Simulation summary

Crystal & Symmetry & System & Theory & Remark & Result \\
\hline
hydrogen loss from adsorbed Mo(OH)Cl$_{4}$ (Mo(OH)Cl$_{4}$* → MoOCl$_{4}$* + H*) on the Mo/Si-terminated (110) slab of tetragonal MoSi$_{2}$ & - & - & rev-vdW-DF2 & this method missed its lab check & E$_{a}$ from the adsorbed reactant 1.31 eV \\
a 2-atom Cu cluster on graphene & - & lowest form found, unreacted with the surface & PBEsol & the same calculation in r2SCAN+rVV10 missed its lab check & E$_{b}$/n relative to isolated adatoms (positive = attractive) 1.13 eV; ΔE for detaching one adatom to infinite separation on the surface 2.27 eV; E/atom above the bulk metal 2.39 eV; E$_{b}$ = (E$_{slab}$ + n E$_{atom}$ − E$_{cluster}$/slab)/n 1.68 eV \\
bare Cu(111) slab & - & surface Cu atom (bonded to 9 Cu, and to Ta of the adsorbate; level with the adsorbate-free surface's top heavy atom) beside intact adsorbed TaF5, coverage 1.14 per nm² & r²SCAN on r²SCAN+rVV10 geometries & - & Bader atomic charge q(Cu) in the electronic ground state -0.18 e; Bader charge of Cu with the core hole (hole charge included) 0.29 e \\
RhGa$_{3}$ & Cmcm & r2SCAN structure, axes a < c < b & r²SCAN + spin-orbit coupling & - & ballistic conductance per unit area across the (111) plane 0.416 ×10¹⁵ S/m² \\
bare Mo(110) & - & surface Mo atom (bonded to H and 10 Mo, and to Si of the adsorbate; 0.1 Å above the adsorbate-free surface's top heavy atom; one of 5 alike) beside reacted trisilylamine (split into H7NSi3 (on Mo) and 2 × H (on Mo)), coverage 0.89 per nm² & r²SCAN+rVV10 & other products may be lower & molybdenum–hydrogen bond length 1.92 Å; shortest Mo-Mo bond distance 2.67 Å; upper end of the Mo–Mo bond-length range 3.17 Å; surface–adsorbate Mo–Si bond length 2.56 Å \\
Σ25 (710)[001] symmetric tilt grain boundary in rock-salt TiN & - & - & RPBE & not checked against measurements & grain-boundary energy, γ$_{GB}$ 1.598 J/m2 \\
a-SiO$_{2}$ with 4.1 OH/nm² & - & etch step (*O)3Si(OH) + HCl(g) + H2O(g) → (*O)3SiCl + H2O(g) + H2O(g) (HCl replacing OH, with H2O as the proton's relay), at a site where one Si atom starts bonded to O at 1.59, O at 1.61, O at 1.64, O at 1.65 Å, 1.45 nm² cell & ωB97M-V//r²SCAN+rVV10 & r2SCAN+rVV10 missed its lab check on barriers; a higher saddle may lie on the way; one patch of a glass that a learned potential made; one site of one small amorphous model; the saddle covers only a later part of the step; the saddle covers only part of the step; the surface is metastable, as it has a lower form & reverse activation energy from the adsorbed products 0.36 eV \\
Ba-doped SrTiO$_{3}$ perovskite (3 Ba replacing Sr per 8 f.u.) & - & one quasi-random cell, stress-free, space group Cm, pseudocubic axes a ≤ b ≤ c, single domain at 0 K and fixed strain & PBEsol & the same calculation in r2SCAN+rVV10 missed its lab check; functionals disagree over twofold along one direction; the cell is polar, so this may be a frozen ferroelectric's response; omits the quantum motion that keeps real SrTiO3 non-polar & mean static relative permittivity 141; total (electronic + ionic) dielectric constant along a 156; b-axis static k value 133; static permittivity ε$_{c}$ 133 \\
gas-phase abstraction Pt(CH3)3Cp + OH → Pt(CH2)(CH3)2Cp + H2O & - & - & ωB97M-V//ωB97X-D3(BJ) & this method missed its lab check on transition metals' reaction enthalpies & ΔH$_{rxn}$ at 298 K -71.9 kJ/mol; ΔG$_{rxn}$ (100 °C, 1 bar) -74.6 kJ/mol; ΔG$_{rxn}$ (200 °C, 1 bar) -75.8 kJ/mol; ΔG$_{rxn}$ (300 °C, 1 bar) -77.0 kJ/mol; ΔG$_{rxn}$ (400 °C, 1 bar) -78.4 kJ/mol \\
Pt(111) (clean surface) & - & MoCl5 adsorbed on a full inhibitor layer of acetylacetone (enol) (bound by Hacac → C5H7O2* + ½ H2; 2.4 per nm²), less one molecule per cell,, 1.67 nm² cell, gas at 10 Pa & transition-state theory on rev-vdW-DF2//r²SCAN+rVV10 & not checked against measurements; its electronic state is in doubt; with estimated vibrations & log10 of the equilibrium fractional coverage of the molecular (non-dissociated) precursor state at 400 °C, ignoring its reactions 0.0 \\
N on O's site in amorphous In-Ga oxide (In:Ga = 1:2) & - & at an O site originally bonded to Ga at 1.88 Å, Ga at 1.94 Å, Ga at 2.03 Å, Ga at 2.07 Å, Fermi level at the conduction band minimum, against ½N2 and ½O2 & HISS & a learned potential made the glass; not checked against measurements, and a related check on crystals missed; a single hole may be bound too weakly; one site in one model & formation energy of the defect in the 0 charge state 5.35 eV \\
amorphous indium gallium zinc oxide with an atomic ratio of In:Ga:Zn = 1:1:4 & - & Zn atom (neighbours O at 1.99, 2.01, 2.11, 2.12 and 2.30 Å; nearest metal Zn at 3.00 Å; 3.66 Å from the defect) at interstitial H (charge 0; as H on metal; nearest metals Zn at 1.7 Å, Zn at 1.8 Å, Ga at 3.1 Å, Ga at 3.2 Å and Zn at 3.7 Å) & r2SCAN & a learned potential made the glass; the structure isn't a minimum in HSE06; this form is never the stable one in HSE06 & s-projected atomic spin population (PAW sphere) -0.001 electrons; p-orbital spin population in the atom's PAW sphere -0.001 electrons; n$_{d}$↑ − n$_{d}$↓ in the atom's PAW sphere 0.005 electrons \\
β-Ga$_{2}$O$_{3}$ (C2/m) containing Hf_Ga defects at 6.3×10²⁰ cm⁻³ (1.67% of all Ga sites) & - & periodic array of neutral dopants, site beside 6 O, at the undoped r2SCAN lattice, no spin-orbit coupling & LAK on r²SCAN geometries & not checked against measurements & Fermi level relative to the conduction band minimum in the rigid-band model of the undoped host with the same number of electrons 0.820 eV; density of states at the Fermi energy for a rigid-band model of the pristine host with equal electron density 1.4e+21 per eV per cm³ \\
otherwise H-passivated Si(001)-(2×1) surface & - & band of the rock of GeH3 bonded to Ge (2 modes per cell) at the reacting site after the step GeH4(g) → GeH3* + H* (at the two atoms of one dimer (bare Si and bare Ge)), 2.4 nm² cell & r²SCAN+rVV10 & not checked against measurements; this method's intensities are noisy on Si and Ge, and weak ones by twofold or more; the product may have lower forms & surface-normal component of the infrared intensity per cell 0.8 km/mol \\
polar orthorhombic (Pca21) Hf$_{0.5}$Zr$_{0.5}$O$_{2}$ & - & (111) film at 0% biaxial strain, one quasi-random Hf16Zr16O64 cell, uniform polarization reversal with the polar and spacer layers swapping roles & r2SCAN & not checked against measurements; another path to the same state is lower & energy barrier for polarization reversal 69.4 meV per formula unit \\
conversion of PtCl₂(CO)₂* + H* into PtCl(CO)₂* + HCl* on the Si-terminated PtSi(011) slab (bulk cell with b < a < c) & - & - & r²SCAN+rVV10//rev-vdW-DF2 & this method puts whole depositions too far uphill; a pose with a barely broken bond is lower; a bond is so stretched that an adsorbate may be little more than its pieces & ΔE of reaction with adsorbates at infinite separation 0.81 eV \\
hydroxylated α-Al$_{2}$O$_{3}$(0001) with a bridging OH density of 15.3 nm⁻² & - & band of the O-H stretch of hydrogen-bonded OH bonded to two Al (2 modes per cell) at the reacting site before the step O-H* + MoCl5 → O-MoCl4* + HCl, 1.4 nm² cell & PBEsol & not checked against measurements & surface-normal component of the infrared intensity per cell 0.4 km/mol \\
amorphous In-Ga-Zn oxide (In:Ga:Zn = 2:1:3) & - & Zn atom (neighbours O at 1.89, 1.90, 2.02 and 2.02 Å; nearest metal Ga at 2.88 Å; 2.48 Å from the defect) at interstitial H (charge +1; as a hydroxyl; nearest metals Zn at 2.5 Å, Zn at 2.5 Å, In at 2.7 Å, Zn at 2.7 Å and In at 3.0 Å) & r2SCAN & such values missed their lab check; a learned potential made the glass & C_Q (e²qQ/h) of ⁶⁷Zn -23.8 MHz; quadrupole asymmetry parameter η 0.29 \\
bare W(110) & - & reaction SiMe3Cl → SiC3H9* + Cl* (SiMe3Cl = chlorotrimethylsilane), 1.13 nm² cell & r²SCAN+rVV10 & this method missed its lab check on barriers & E$_{TS}$ − E$_{IS}$, with the adsorbed state as initial state (IS) 0.48 eV; ΔE‡ relative to the separated reactants -0.32 eV \\
the asymmetric 50° grain boundary (1 2 -5)/(-1 1 -4) in Os2Al3-type Ru2Al3 & - & - & r2SCAN & - & largest interstitial void radius (void center to nearest nucleus) 2.24 Å \\
a-Si$_{3}$N$_{4}$ slab terminated by NH$_{2}$ (4.3 nm⁻²) and NH (4.3 nm⁻²) & - & reaction FC6H4NH2 → C6H5FN* + H* (by N-H scission, opening one of the surface's Si-N bonds), 1.16 nm² cell & HSE06-D3(BJ)//r²SCAN+rVV10 & r2SCAN+rVV10 missed its lab check on barriers; a lower path may exist; its edge-sharing tetrahedra may be unusually reactive; one patch of a glass that a learned potential made; the slab has a lower form & ΔE‡ relative to the separated reactants 0.59 eV \\
BaGe$_{3}$ & P6$_{3}$/mmc & r2SCAN structure & LAK + Boltzmann transport with a constant mean free path & the same calculation in r2SCAN missed its lab check; so anisotropic that a polycrystal's value can lie far from the mean & initial slope dρ_H/dB of the ordinary Hall resistivity for B ∥ a at 295 K (negative if electron-like) -2.13 ×10⁻¹⁰ m³/C; R$_{H}$ (ordinary, B → 0, B ∥ c, T = 295 K, negative if electron-like) -27.0 ×10⁻¹⁰ m³/C; direction-averaged ordinary low-field Hall coefficient R$_{H}$ at 295 K (negative for electrons) -10.4 ×10⁻¹⁰ m³/C \\
monoclinic ZrO$_{2}$, space group P21/c, doped with neodymium (6.25% of cation sites) and containing 1.56% compensating oxygen vacancies & - & stress-free, one quasi-random Zr30Nd2O63 cell & HSE06 & not checked against measurements & ε$_{∞}$ (mean) 4.47 \\
amorphous Ta2O5 with 4.7 OH per nm² & - & reaction O-H* + MoO2Cl2 → O-MoO2Cl* + HCl at a full inhibitor layer of trimethoxy(propyl)silane (bound by Si(nPr)(OMe)3 + H* → SiC5H13O2* + CH4O; 1.6 per nm²), less one molecule per cell,, 1.27 nm² cell & optB88-vdW//r²SCAN+rVV10 & not checked against measurements; one patch of a glass that a learned potential made; the slab has a lower form & overall reaction energy, separated reactants to separated products -0.16 eV \\
the aqueous cleavage of the Si-N bond of Si(NH2)(OH)2-NHSiH3 (a cluster model of silicon nitride) by water & - & 3 further explicit waters, in pure water, associative path & LC-ωPBE-D3(BJ)/SMD//B3LYP-D4 & this method missed its lab check; the change with temperature is unreliable; ωB97M-V's Si-N barriers are far below those from measured etch rates & lg(k/s⁻¹) per bond from Eyring theory in pure H2O at 80 °C 4.9; lg(k/s⁻¹) per bond from Eyring theory in pure H2O at 160 °C 4.9 \\
amorphous indium gallium zinc oxide with an atomic ratio of In:Ga:Zn = 3:1:2 & - & O atom (bonded to 3 In and 1 Zn; 2.66 Å from the defect) at an O vacancy (charge +2; the missing O was bonded to 2 In and 2 Zn; nearest metals Zn at 2.1 Å, In at 2.4 Å, In at 2.5 Å, Zn at 2.5 Å and In at 3.2 Å) & r2SCAN & not checked against measurements; a learned potential made the glass; without the cell's charged background, about 0.2 eV higher per unit of positive charge; with the core hole its sign may differ & ΔE$_{B}$(O 1s, initial state) with respect to the pristine-film O average 0.51 eV; initial-state O 1s core-level binding energy shift relative to the same atom in the defect-free structure 0.56 eV \\
isolated slab with 7 metal-atom layers built from bulk P42/nmc HfO$_{2}$ in the (100) orientation & - & indexed on a 3.6 × 3.6 × 5.2 Å cell, bare & one-shot HSE06 on r²SCAN+rVV10 orbitals and geometries & not checked against measurements & surface energy σ (mean of both faces) 1.44 J/m2; relative energy with the bulk monoclinic (P21/c) phase set to zero 628.4 meV per cation; total energy of the corresponding bulk phase relative to the bulk m-phase (P21/c) 155.5 meV per cation \\
MgAg$_{2}$In & Fm-3m & r2SCAN structure & r²SCAN + spin-orbit coupling & the lattice has imaginary phonons at 295 K in one or more functionals & mean Fermi velocity v$_{F}$ 14.5 ×10⁵ m/s \\
reaction Co(iPr-dad)2* → Co(CH3CH(CH3)NCHCNCH(CH3)CH3)(iPr-dad)* + H* on Si-terminated CoSi2(111) & - & iPr-dad: 1,4-diisopropyl-1,4-diazabutadiene & RPBE//rev-vdW-DF2 & - & E$_{TS}$ − E(gas-phase reactant) 1.35 eV \\
isolated system of one neutral scandium atom and one neutral iodine atom & - & lowest electronic state found, the interaction energy over the bare nuclei's repulsion & scalar-relativistic r²SCAN & not checked against measurements & Coulomb screening factor for atoms 1.2 Å apart 0.00631; Coulomb screening factor for atoms 1.3 Å apart 0.00470; Coulomb screening factor for atoms 1.4 Å apart 0.00349; Coulomb screening factor for atoms 1.5 Å apart 0.00254; Coulomb screening factor for atoms 1.6 Å apart 0.00180; Coulomb screening factor for atoms 1.8 Å apart 0.000726 \\
hydrogenated amorphous silicon carbide (SiC:H) with 42% H (modelled as Si40C44H60) & - & one H2O molecule, at one cell's lowest site, centred 2.52 Å from the nearest atom of the undisturbed glass, closest contact H to H 1.72 Å, at rest & r²SCAN+rVV10 & the glass is a bond-switching model & atoms-in-molecules (AIM) net molecular charge -0.04 e; largest bond distance within the molecule 0.971 Å; Δr$_{max}$ of the host atoms 0.10 Å; deformation energy of the glass 0.01 eV \\
the gas-phase reaction NiCl2(SMe2) → NiCl2 + Me2S & - & - & a collision-limit estimate on CCSD(T)//PBE0-D3(BJ) & not checked against measurements; the program warned about an electronic state & upper bound on log10(k∞/s⁻¹) at 200 °C 3.4; upper bound on log10(k∞/s⁻¹) at 300 °C 5.7; upper bound on log10(k∞/s⁻¹) at 400 °C 7.3 \\